Computed values

SevenNet-l3i5 (machine-learned potential) predicts that Au6 Pd1 (space group P4/mmm) has a stiffness matrix element C44 of 36.82 GPa, a ν_VRH of 0.409, a vL (polycrystal) of 3.153 km/s, a polycrystalline transverse sound velocity of 1.239 km/s and an elastic-constant Debye temperature TD of 156.1 K.
PET-OMat-S (machine-learned potential) predicts that Cu2 Fe1 Zn4 (space group I4/mmm) has a stiffness matrix element C44 of 22.42 GPa, a ν_VRH of 0.409, a vL (polycrystal) of 3.887 km/s, a polycrystalline transverse sound velocity of 1.523 km/s and an elastic-constant Debye temperature TD of 211.6 K.
PET-MAD-S 1.6 (machine-learned potential) gives ordered Cu3Al0.5Ga0.5 (space group P-6m2) a stiffness matrix element C44 of 63.23 GPa, a ν_VRH of 0.284, a vL (polycrystal) of 5.151 km/s, a polycrystalline transverse sound velocity of 2.829 km/s and an elastic-constant Debye temperature TD of 409.1 K.
MACE-MPA-0 (machine-learned potential) predicts that ordered Ge0.9Si0.1 (space group I-4) has a stiffness matrix element C44 of 54.81 GPa, a ν_VRH of 0.259, a theoretical Vickers hardness (Hv, empirical model) of 6.526 GPa, a vL (polycrystal) of 5.192 km/s, a polycrystalline transverse sound velocity of 2.963 km/s and an elastic-constant Debye temperature TD of 344.7 K.
HSE06 gives Co1 Nb3 (space group Fm-3m) a stiffness matrix element C44 of 63.47 GPa, a ν_VRH of 0.313, a vL (polycrystal) of 5.853 km/s, a polycrystalline transverse sound velocity of 3.053 km/s and an elastic-constant Debye temperature TD of 406.0 K.
PET-MAD-S 1.6 (machine-learned potential) predicts that Au1 In3 Sc4 (space group P4/mmm) has a stiffness matrix element C44 of 49.73 GPa, a ν_VRH of 0.282, a vL (polycrystal) of 3.959 km/s, a polycrystalline transverse sound velocity of 2.182 km/s and an elastic-constant Debye temperature TD of 260.4 K.
MACE-MPA-0 (machine-learned potential) gives TiRuWN3 (space group P-6) a stiffness matrix element C44 of 75.10 GPa and a ν_VRH of 0.310.
PET-OMat-S (machine-learned potential) gives Mn3Co4Sn (space group I4/mmm) a stiffness matrix element C44 of 115.5 GPa, a ν_VRH of 0.300, a vL (polycrystal) of 5.970 km/s, a polycrystalline transverse sound velocity of 3.190 km/s and an elastic-constant Debye temperature TD of 458.5 K.